{"compound": "Pd5Bi6", "space_group": "Immm, orthorhombic", "method": "r2SCAN meta-GGA", "formation enthalpy [eV atom⁻¹]": -0.16}
{"compound": "La3Sn4", "space_group": "Cmcm", "method": "r2SCAN meta-GGA", "formation enthalpy [eV atom⁻¹]": -0.86}
{"compound": "Hf2TiP2", "space_group": "P4/mbm, tetragonal", "method": "r2SCAN meta-GGA", "formation enthalpy [eV atom⁻¹]": -1.21}
{"compound": "YIrGa", "space_group": "Pnma, orthorhombic", "method": "r2SCAN meta-GGA", "formation enthalpy [eV atom⁻¹]": -0.93}
{"compound": "Ra2BiNbO6", "space_group": "R-3", "method": "r2SCAN meta-GGA", "formation enthalpy [eV atom⁻¹]": -2.64}
{"compound": "K2YPaSe4", "space_group": "P2/m, monoclinic", "method": "r2SCAN+rVV10", "formation enthalpy [eV atom⁻¹]": -1.79}
{"compound": "LaCe3B24", "space_group": "P4/mmm, tetragonal", "method": "r2SCAN meta-GGA", "formation enthalpy [eV atom⁻¹]": -0.60}
{"compound": "orthorhombic SrGe2", "method": "r2SCAN meta-GGA", "formation enthalpy [eV atom⁻¹]": -0.56}
{"compound": "Rb3Y(BO3)2", "space_group": "P-3m1", "method": "r2SCAN meta-GGA", "formation enthalpy [eV atom⁻¹]": -2.65}
{"compound": "NaGaBr4", "space_group": "Pnma, orthorhombic", "method": "r2SCAN+rVV10", "formation enthalpy [eV atom⁻¹]": -1.25}
{"compound": "CoCl2·6H2O", "space_group": "C2/m", "method": "r2SCAN+U+rVV10", "formation enthalpy [eV atom⁻¹]": -1.10, "lab value": "formation enthalpy = -2130 kJ/mol for CoCl2(H2O)6 (298.15 K)"}
{"compound": "Nb3Cl7", "space_group": "Cmce, orthorhombic", "method": "r2SCAN meta-GGA", "formation enthalpy [eV atom⁻¹]": -1.54}
{"compound": "LiPaIr", "space_group": "P4/nmm, tetragonal", "method": "r2SCAN meta-GGA", "formation enthalpy [eV atom⁻¹]": -0.71}
{"compound": "CaGe3", "space_group": "I4/mmm, tetragonal", "method": "r2SCAN meta-GGA", "formation enthalpy [eV atom⁻¹]": -0.26}
{"compound": "La2IrZn5", "space_group": "Cmcm, orthorhombic", "method": "r2SCAN meta-GGA", "formation enthalpy [eV atom⁻¹]": -0.43}
{"compound": "Cs2HgNpBr6", "space_group": "Pmmn, orthorhombic", "method": "r2SCAN+U", "formation enthalpy [eV atom⁻¹]": -1.66}
{"compound": "C40H32N2O2", "space_group": "C2, monoclinic", "method": "r2SCAN+rVV10", "formation enthalpy [eV atom⁻¹]": -0.06}
{"compound": "C8H14O5", "space_group": "P2_1, monoclinic", "method": "r2SCAN+rVV10", "formation enthalpy [eV atom⁻¹]": -0.39}
{"compound": "CsTcO4", "space_group": "Pnma", "method": "r2SCAN meta-GGA", "formation enthalpy [eV atom⁻¹]": -1.86}
{"compound": "Cd2Ga3CrO8", "space_group": "R-3m, rhombohedral", "method": "r2SCAN+U", "formation enthalpy [eV atom⁻¹]": -1.99}
{"compound": "NaGaI2", "space_group": "P4/mmm", "method": "r2SCAN+rVV10", "formation enthalpy [eV atom⁻¹]": -0.87}
{"compound": "Y6NbO12", "space_group": "R-3, rhombohedral", "method": "r2SCAN meta-GGA", "formation enthalpy [eV atom⁻¹]": -3.62}
{"compound": "Pm2Br5", "space_group": "P2_1/m, monoclinic", "method": "r2SCAN+rVV10", "formation enthalpy [eV atom⁻¹]": -2.10}
{"compound": "YPtAl3", "space_group": "I4mm, tetragonal", "method": "r2SCAN meta-GGA", "formation enthalpy [eV atom⁻¹]": -0.89}